{"formula": "AlCu", "sg": "R-3m", "case": "-1.2% uniaxial strain along [0001]", "xc": "rVV10", "remark": "doubtful", "uniaxial stress, positive in tension [GPa]": -2.304}
{"formula": "VSnSe4", "sg": "P-3m1", "case": "-1.5% uniaxial strain along [11-20]", "xc": "PBE+D3(BJ)", "density of states within about 0.2 eV of the Fermi level [states/eV per atom]": 0.413, "spin polarisation near the Fermi level [%]": 67.71, "largest spin moment on one atom [μB]": 1.227, "energy relative to the unstrained cell [meV/atom]": 1.249, "uniaxial stress, positive in tension [GPa]": -1.309}